With r2SCAN+rVV10, we obtain for Pm-3m ScAl3(100) on P42/mnm ZnF2(110) a shortest interfacial contact distance of 1.87 Å and an interfacial dipole energy of -1.62 eV.
Calculations on the baddeleyite-type ZrO2 (−111)–K (110) interface with r2SCAN+rVV10 (remark: this method failed a lab check: a work of adhesion's change between two substrates) yield a W_sep of 0.490 J/m^2, a W_adh (upper limit 2 × metal surface energy) of 0.265 J/m^2 and a wetting angle θ of 0 deg.
Calculations on GeAsSe (001) with a BaTiF6 (10-10) overlayer with r2SCAN+rVV10 with HSE06 band edges yield a valence-band offset (BaTiF6 minus GeAsSe) of -4.36 eV and a conduction-band offset (BaTiF6 minus GeAsSe) of 0.00433 eV.
Calculations on the ZrSi2/CdSe (10-10) interface with DFT (r2SCAN) yield an interfacial energy γ of -0.345 J/m^2.